Within r²SCAN+SOC, a neutral H interstitial in SrLaAg2Ge2 [P-3m1] (24-atom cell) is found to have a N(E) within ~0.4 eV of E_F of 0.448 states/eV per atom.
Al3NiCuIrY3 [#174] was studied in OFR2, where its N(E) within ~0.4 eV of E_F equals 0.769 states/eV per atom and its enthalpy of mixing ΔH_mix from the P-62m end members Y3IrNi2Al3 and Y3IrCu2Al3 equals -2.931 meV per atom.
Within LDA, AgPtPdIrO6 [#146] is found to have a N(E) within ~0.4 eV of E_F of 0.635 states/eV per atom.
Within r2SCAN, a neutral Pt vacancy (next to 3 Al and 6 U) in UPtAl [P-62m] (27-atom cell) is found to have a N(E) within ~0.4 eV of E_F of 0.964 states/eV per atom, a spin polarisation of the electronic states near the Fermi level of 29.59 %, a cell spin magnetic moment of 15.83 μ_B and a maximum spin magnetic moment on a single atom of 1.991 μ_B.
Within LAK, Pt6Mg2B [#225] is found to have a N(E) within ~0.4 eV of E_F of 0.481 states/eV per atom.
A lanthanum substitutional on yttrium (La(Y)) in ZnCuRhY3Mg3 [#143] (1 in 9) was studied in r2SCAN, where its N(E) within ~0.4 eV of E_F equals 0.736 states/eV per atom.
Within r2SCAN, a neutral missing titanium atom (V(Ti)) in WTi2Ge2 [#127] (30-atom cell) is found to have a N(E) within ~0.4 eV of E_F of 0.454 states/eV per atom.
A neutral missing tantalum atom (V(Ta)) (site 2 of 2) in Ta3ZrC4 [#47] (32-atom cell) was studied in rev-vdW-DF2, where its N(E) within ~0.4 eV of E_F equals 0.260 states/eV per atom.
A neutral carbon interstitial (C(i)) in BiCuAuIn [#156] (36-atom cell) was studied in r2SCAN, where its N(E) within ~0.4 eV of E_F equals 0.353 states/eV per atom.
A neutral oxygen interstitial (O(i)) in InAg2Y5 [#140] (32-atom cell) was studied in r2SCAN, where its N(E) within ~0.4 eV of E_F equals 1.034 states/eV per atom.
A lead substitutional on germanium (Pb(Ge)) in Co7Hf4Ge6 [#229] (1 in 12) was studied in r2SCAN, where its N(E) within ~0.4 eV of E_F equals 0.503 states/eV per atom.
Within r2SCAN, GaCrMg14 [#187] is found to have a N(E) within ~0.4 eV of E_F of 0.343 states/eV per atom, a spin polarisation of the electronic states near the Fermi level of -6.11 % and a maximum spin magnetic moment on a single atom of 4.230 μ_B.
GaRhMg2 [#194] was studied in PBEsol, where its N(E) within ~0.4 eV of E_F equals 0.516 states/eV per atom.
Within HSE06, a neutral Al-on-Cu antisite (site 2 of 3) in TaNbCu2Al2 [Amm2] (36-atom cell) is found to have a N(E) within ~0.4 eV of E_F of 0.378 states/eV per atom.
An aluminum substitutional on germanium (Al(Ge)) in ZrGe [#62] (1 in 16) was studied in LDA, where its N(E) within ~0.4 eV of E_F equals 0.348 states/eV per atom.
Zr [#225] was studied in LDA, where its N(E) within ~0.4 eV of E_F equals 1.499 states/eV per atom.
A vanadium substitutional on chromium in Rh3Cr [#221] (1 in 8) was studied in mTASK, where its N(E) within ~0.4 eV of E_F equals 0.920 states/eV per atom, its spin polarisation of the electronic states near the Fermi level equals 25.98 %, its cell spin magnetic moment equals 15.95 μ_B and its maximum spin magnetic moment on a single atom equals 3.465 μ_B.
D019 Ir3W was studied in LDA, where its N(E) within ~0.4 eV of E_F equals 0.579 states/eV per atom.
AlPt4Sc2Si3 [#115] was studied in optB88-vdW, where its N(E) within ~0.4 eV of E_F equals 0.533 states/eV per atom.
Within WC, ZrAg2 [I4/mmm] is found to have a N(E) within ~0.4 eV of E_F of 0.551 states/eV per atom.
A neutral Pt-on-Sn antisite (9-fold site) in BaPtSn3 [I4mm] (25-atom cell) was studied in PBEsol, where its N(E) within ~0.4 eV of E_F equals 0.386 states/eV per atom.
Within HSEsol, a neutral platinum antisite on the rhodium site (Pt(Rh)) in PtRh4 [#87] (30-atom cell) is found to have a N(E) within ~0.4 eV of E_F of 1.024 states/eV per atom.
Within PBEsol, alpha-IrV [#65] is found to have a N(E) within ~0.4 eV of E_F of 0.758 states/eV per atom.
A neutral H interstitial in Sc6Sn2O [P-3m1] (27-atom cell) was studied in r²SCAN-L, where its N(E) within ~0.4 eV of E_F equals 1.072 states/eV per atom.